Computed values

Zn3Al2O6 (No. 160) was studied in DFT-LDA, where its calculated minimum direct band gap equals 1.664 eV.

Within PET-OMat-S (machine-learned potential), SrCuF4 (No. 63) is found to have a Voigt–Reuss–Hill shear modulus of 17.85 GPa, an E_VRH of 48.37 GPa, a Poisson's ratio from the Hill-averaged bulk and shear moduli of 0.355, a longitudinal sound speed in the polycrystalline material of 4.273 km/s, a transverse sound velocity vt of the polycrystalline aggregate of 2.025 km/s and a Debye temperature from elastic constants of 278.5 K.

MgRuO4 (No. 141) was studied in DFT-LDA (remark: doubtful: it includes the strain energy of another functional's geometry), where its formation energy per atom equals -1.6 eV per atom.

CaInSn (P63/mmc) (at 2 GPa) was studied in r2SCAN+SOC, where its average DOS within approximately ±0.2 eV of the Fermi level equals 0.312 states/eV per atom.

Within r2SCAN meta-GGA, Ag2FeSe2O6 (No. 166) (remark: not the ground state) is found to have a formation energy per atom of -0.7 eV per atom.

Within PET-OMat-S (machine-learned potential), ZnCu2Ag (No. 123) is found to have a formation energy per atom of 0.0 eV per atom.

Within EAM (force field), TaCo4Al3 (I4/mmm) (remark: without LO-TO splitting) is found to have a maximum zone-center phonon frequency (no LO-TO splitting) of 296 1/cm.

Within DFT (PBEsol), GdNiSi (No. 109) is found to have an atomic volume of 18 Å³ per atom.